Simulation summary

Formula, Symmetry, Case, Method, Mean nearest-neighbour (NN) distance of palladium for a coordination number of 12 [Å]
Cd4PdPtZn2, Pmm2, 2 + 2 superlattice, GGA-PBE, 2.920